Calculated properties

| crystal | space group | method | remark | result | lab value |
|---|---|---|---|---|---|
| Mo2ScO6 | P21 | r²SCAN+U | - | largest atomic moment 1.05 μB; magnetisation 0.00 T | - |
| CaFe3Co2 | P6/mmm | r2SCAN | - | largest atomic moment 2.91 μB; magnetisation 1.51 T; size of the spin polarisation at Fermi level 56 %; lead of parallel spins over the best other order 113 meV per magnetic atom | - |
| iron(III) molybdate (Fe2Mo3O12) | P21/c | r²SCAN+U | - | largest atomic moment 4.03 μB; magnetisation 0.00 T; lead of parallel spins over the best other order -7 meV per magnetic atom | ordered moment 4.34 μB (for Fe, neutron diffraction) |
| Os3CoAs8 | C2/m | r2SCAN | the magnetic order is undecided | largest atomic moment 0.92 μB; magnetisation 0.06 T; size of the spin polarisation at Fermi level 100 %; lead of parallel spins over the best other order 4 meV per magnetic atom | - |